When HgTlF2 (#139) is calculated with DFT-r2SCAN, the ΔH_f is -1.60 eV per atom.